Simulation summary

Compound  Symmetry  Case  Method  Remark  Displacement d<sub>max</sub> of the most displaced host atom [angstrom]
trigonal ScHf<sub>3</sub>N<sub>2</sub>  P-3m1  N<sub>i</sub><sup>×</sup> defect, calculated in a cell of 36 atoms  r²SCAN  -  0.124
triclinic CdGa<sub>2</sub>Se<sub>2</sub>Te<sub>2</sub>  P1  F<sub>i</sub><sup>×</sup> defect, calculated in a cell of 35 atoms  r²SCAN  -  0.527
monoclinic Al<sub>3</sub>As<sub>2</sub>Sb  Pm  H<sub>i</sub><sup>×</sup> defect, calculated in a cell of 48 atoms  r²SCAN  -  0.552
monoclinic CdI<sub>3</sub>  C2  Ar<sub>i</sub><sup>×</sup> defect, calculated in a cell of 32 atoms  r²SCAN  -  1.162
orthorhombic Hf<sub>3</sub>ZrO<sub>8</sub>  Pmm2  v<sub>O</sub><sup>×</sup> defect (site 3 of 6), calculated in a cell of 24 atoms  r²SCAN  -  0.095
tetragonal CrPt<sub>6</sub>In  P4/mmm  C<sub>i</sub><sup>×</sup> defect, calculated in a cell of 32 atoms  PBEsol  -  0.161
orthorhombic La<sub>5</sub>Pd<sub>2</sub>Ga  Fmmm  Pd<sub>i</sub><sup>×</sup> defect, calculated in a cell of 32 atoms  r²SCAN  -  1.014
monoclinic NbW<sub>3</sub>S<sub>7</sub>Se  Cm  S<sub>i</sub><sup>×</sup> defect, calculated in a cell of 24 atoms  r2SCAN+D3(BJ)  doubtful: the cells may differ in a second way, such as a distortion that only some of them made, so their differences needn't come from the stated change  1.043